Calculated properties

Formula	System	Method	Remark	Activation barrier from the adsorbed reactant [eV]
elementary step SiI2OCH(CH2N(CH3)2)(CH3)* → SiI2* + dmap* over Si-terminated NiSi2(111)	dmap: 1-dimethylamino-2-propoxide	rev-vdW-DF2	this method missed its lab check; the saddle has no imaginary mode on a rigid slab; a reactant or product has no intact minimum	0.68